Simulation summary

* KCu2Se2 in I4/mmm: WC mean density of states in a window of roughly ±0.2 eV centred on E_F 0.506 states/eV per atom
* WMoP2Br2 in P-6m2, at 2 GPa: LDA mean density of states in a window of roughly ±0.2 eV centred on E_F 0.845 states/eV per atom
* Ni3FeSi4 in R3: r²SCAN mean density of states in a window of roughly ±0.2 eV centred on E_F 0.359 states/eV per atom
* γ-TiCu in P4/nmm, at 1.5 GPa: PBEsol mean density of states in a window of roughly ±0.2 eV centred on E_F 0.595 states/eV per atom, Fermi velocity averaged over the Fermi surface 3.974 10⁵ m/s
* WC-type MoN, -1.5% biaxial strain in the (0001) plane: WC mean density of states in a window of roughly ±0.2 eV centred on E_F 0.525 states/eV per atom, Fermi velocity averaged over the Fermi surface 6.586 10⁵ m/s
* HfZr₃ in P6̄m2: PBE mean density of states in a window of roughly ±0.2 eV centred on E_F 0.964 states/eV per atom, Fermi velocity averaged over the Fermi surface 3.091 10⁵ m/s
* TaNiAl₂ in I4/mmm: PBEsol mean density of states in a window of roughly ±0.2 eV centred on E_F 0.822 states/eV per atom, Fermi velocity averaged over the Fermi surface 2.680 10⁵ m/s
* NiAgSi4 in P4/mmm, -3% biaxial strain in the (001) plane: PBE mean density of states in a window of roughly ±0.2 eV centred on E_F 0.390 states/eV per atom
* Fe2P-type CoNiP: PBEsol (remark: doubtful) mean density of states in a window of roughly ±0.2 eV centred on E_F 0.581 states/eV per atom
* L10 PtZn in P4/mmm: LDA mean density of states in a window of roughly ±0.2 eV centred on E_F 0.207 states/eV per atom, Fermi velocity averaged over the Fermi surface 11.80 10⁵ m/s
* VSnZrSe₆ in P3m1: PBE mean density of states in a window of roughly ±0.2 eV centred on E_F 0.367 states/eV per atom, spin polarization near the Fermi level 62.41 %, highest spin moment of any atom 1.838 μ_B
* α′-Ag3In in Pm-3m, +3% uniaxial strain along [001]: r²SCAN mean density of states in a window of roughly ±0.2 eV centred on E_F 0.283 states/eV per atom, Fermi velocity averaged over the Fermi surface 12.47 10⁵ m/s
* CrMoC₂ in R3̄m: RPBE mean density of states in a window of roughly ±0.2 eV centred on E_F 0.498 states/eV per atom, Fermi velocity averaged over the Fermi surface 3.845 10⁵ m/s, spin polarization near the Fermi level 27.97 %, highest spin moment of any atom 1.702 μ_B
* cubic perovskite SrCoO₃ in Pm3̄m, +2% biaxial strain in the (111) plane: PBEsol mean density of states in a window of roughly ±0.2 eV centred on E_F 0.678 states/eV per atom, spin polarization near the Fermi level -74.34 %, highest spin moment of any atom 1.830 μ_B, E_strained − E_unstrained 8.688 meV per atom, half-trace of the in-plane stress tensor (compression negative) 6.484 GPa; vs expt.: SrCoO3 (cubic perovskite, Pm-3m): ordered moment 2.5 μB (single crystal, for Co, high-pressure synthesis)
* GeSiCSn in Pmn2₁, -3% uniaxial strain along [100]: rSCAN mean density of states in a window of roughly ±0.2 eV centred on E_F 0.280 states/eV per atom
* YLuPBi in R3m: WC mean density of states in a window of roughly ±0.2 eV centred on E_F 0.278 states/eV per atom, Fermi velocity averaged over the Fermi surface 5.766 10⁵ m/s
* MoCu in P4/nmm: PBE mean density of states in a window of roughly ±0.2 eV centred on E_F 0.577 states/eV per atom, Fermi velocity averaged over the Fermi surface 4.014 10⁵ m/s
* FeB-type HfSi in Pnma, +1% biaxial strain in the (001) plane: PBE mean density of states in a window of roughly ±0.2 eV centred on E_F 0.222 states/eV per atom
* Li₂RhAl in F4̄3m, on the lattice of Li2RhGa: PW91 mean density of states in a window of roughly ±0.2 eV centred on E_F 0.337 states/eV per atom, Fermi velocity averaged over the Fermi surface 7.737 10⁵ m/s
* MoSiC₂ in P3m1: PW91 mean density of states in a window of roughly ±0.2 eV centred on E_F 0.463 states/eV per atom
* HfZr₃C₄ in Pm3̄m: optB88-vdW mean density of states in a window of roughly ±0.2 eV centred on E_F 0.130 states/eV per atom
* RuFe₅Pt₂ in Cmmm, +2.25% shear strain between [100] and [010]: PBE mean density of states in a window of roughly ±0.2 eV centred on E_F 1.358 states/eV per atom, spin polarization near the Fermi level -4.78 %, highest spin moment of any atom 2.709 μ_B, E_strained − E_unstrained 2.324 meV per atom, τ 2.491 GPa
* hcp Ir in P6₃/mmc, -1% biaxial strain in the (0001) plane: LAK mean density of states in a window of roughly ±0.2 eV centred on E_F 1.153 states/eV per atom, E_strained − E_unstrained 5.455 meV per atom, half-trace of the in-plane stress tensor (compression negative) -5.732 GPa
* delta-MoC, on the lattice of NbC: PBEsol mean density of states in a window of roughly ±0.2 eV centred on E_F 0.692 states/eV per atom, Fermi velocity averaged over the Fermi surface 5.437 10⁵ m/s, highest spin moment of any atom 0.000 μ_B